First-principles data

GaSe, sheet by HSE06@PBE → E_vac − E_CBM 3.71 eV